Simulation summary

Formula & Space group & System & Method & Remark & Result \\
\hline
CH$_3$C(O)O* dissociation to CH$_2$C(O)O* + H* at the (111) surface of molybdenum & - & - & harmonic transition-state theory on rev-vdW-DF2 & this method missed its lab check on barriers & decadic logarithm of the forward rate coefficient in s⁻¹ at 200 °C 4.5; decadic logarithm of the forward rate coefficient in s⁻¹ at 300 °C 5.8; decadic logarithm of the forward rate coefficient in s⁻¹ at 400 °C 6.7; log10 of the reverse rate constant in s⁻¹ at 300 °C, per site at unit coverages 2.3 \\
amorphous In-Ga-Zn-O (In:Ga:Zn = 5:1:6) & - & In atom (bonded to 5 O; 3.70 Å from the defect) at interstitial H (charge +1; as a hydroxyl; nearest metals Zn at 2.5 Å, In at 2.5 Å, Ga at 2.6 Å, Zn at 2.7 Å and Zn at 3.0 Å) & HSE06 on r2SCAN geometries & such values missed their lab check, which had only other elements; a learned potential made the glass; includes a lasting rearrangement of the glass & ¹¹⁵In quadrupole coupling C_Q (eQV_zz/h) -285 MHz \\
am-HfO$_2$ with 6.7 F per nm² of surface & - & reaction Hf* + F* + HCl(g) → HfCl* + HF(g) at a top Hf atom (originally bonded to 5 F and 1 O), 1.19 nm² cell & ωB97M-V//r2SCAN+rVV10 & not checked against measurements; one patch of a glass that a learned potential made; the surface is metastable, as it has a lower form & ΔE$_{uptake}$ of the ligand 0.13 eV \\
SiC & P63mc & N on C's site at the C core of the basal 30° Shockley partial, 4H polytype, Burgers vector 1/3⟨1-100⟩, line along ⟨11-20⟩, glide plane (0001), core structure: glide set, with its core atoms paired along the line, one defect per 12.3 Å of line & HSE06 on r2SCAN geometries & the same calculation in r2SCAN missed its lab check in Si & segregation energy to the dislocation with E$_F$ at VBM + 0.46 eV, sign chosen so that positive means attraction 0.43 eV; segregation energy to the dislocation with E$_F$ at VBM + 2.39 eV, sign chosen so that positive means attraction 2.80 eV \\
amorphous In-Ga-Zn-O (In:Ga:Zn = 1:3:6) & - & O atom (neighbours Zn at 1.97 Å (which has 4 O), Zn at 2.00 Å (4 O), In at 2.03 Å (5 O); 2.81 Å from the defect) at an O vacancy (charge 0; the missing O was bonded to 1 In, 2 Ga and 1 Zn; nearest metals Ga at 1.6 Å, Ga at 1.7 Å, Zn at 1.8 Å, In at 2.8 Å and Ga at 3.2 Å), 1 eV broadening, energy scale calibrated to ZnO's measured peak & r2SCAN with a full core hole & such values missed their lab check; a learned potential made the glass & oxygen K-edge XAS onset (0.25 Mb cross-section threshold) 530.66 eV; centre of gravity of the oxygen K-edge X-ray absorption spectrum over 528–548 eV 538.65 eV; E$_{peak}$ (O K-edge XAS, peak 1 of 3) 534.0 eV; photon energy of O K-edge absorption peak 2 of 3 538.2 eV; O K-edge XAS peak energy E$_{peak}$ (3rd of 3) 540.6 eV \\
Li$_2$RhGa & F$\bar{4}$3m, No. 216 & - & PBEsol + Boltzmann transport & the same calculation in r2SCAN missed its lab check & phonon-limited electrical resistivity at 295 K 7.74 μΩ·cm; phonon-limited electrical resistivity at 373 K 10.1 μΩ·cm; phonon-limited electrical resistivity at 673 K 18.9 μΩ·cm \\
electron-induced loss of a singly charged sulfur cation from gas-phase SnS$_2$ leaving neutral SnS and 2 free electrons & - & - & B2GP-PLYP-D3(BJ)//ωB97X-D3(BJ) & not checked against measurements & 0 K thermochemical limit for the reaction 12.56 eV \\
one Ne atom on unsupported pristine monolayer WSe$_2$ in the 1H phase & - & - & transition-state theory on RPBE-D3(0) on r2SCAN+rVV10 geometries & not checked against measurements; rough, by a factor of ten or more; no tunnelling & log10(k/s⁻¹) for crossing the permeation barrier, per pore, from the gas at 1 bar and 25 °C -129.1; log10(k/s⁻¹) for crossing the permeation barrier, per pore, from the gas at 1 bar and 400 °C -53.8 \\
gas-phase reaction CuEt → CuH + C2H4 & - & - & transition-state theory on r2SCAN-D4//PBE0-D3(BJ) & not checked against measurements & log10 k$_{uni}$ (s⁻¹) in the high-pressure limit at 200 °C -6.0; log10 k$_{uni}$ (s⁻¹) in the high-pressure limit at 300 °C -2.7; log10 k$_{uni}$ (s⁻¹) in the high-pressure limit at 400 °C -0.4 \\
splitting of a free, rearranged InH$_2$F⁺ ion into neutral InHF and a singly charged hydrogen cation & - & - & ωB97M-V//ωB97X-D3(BJ) & not checked against measurements & energy change on dissociation at 0 K 8.18 eV \\
an isolated pair of neutral As and Rh atoms & - & lowest electronic state found, relative to the separate atoms & scalar-relativistic MP2 & not checked against measurements; far from CCSD(T), as second order isn't enough & interaction energy at a separation of 1.5 Å 9.673 eV; interaction energy at a separation of 1.6 Å 3.479 eV; interaction energy at a separation of 1.8 Å -2.608 eV; interaction energy at a separation of 2 Å -4.487 eV \\
disordered RuO$_2$ on Ru(0001) with an OH density of 3.8 nm⁻² (ruthenium native-oxide model) & - & reaction HfCl4 → HfCl3* + Cl* at a full inhibitor layer of acetic acid (bound by AcOH + OH* → C2H3O2* + H2O; 3.8 per nm²), less one molecule per cell,, 1.57 nm² cell & r2SCAN+rVV10 & not checked against measurements; one patch of a glass that a learned potential made; the reference layer relaxed to a lower form & E$_{TS}$ − E(separated reactants) -1.52 eV; activation barrier from the adsorbed state 0.34 eV; TS energy on the inhibited surface relative to that on the uninhibited surface, each at its best site 0.68 eV; adsorbed-product state energy with respect to the isolated reactants -1.53 eV \\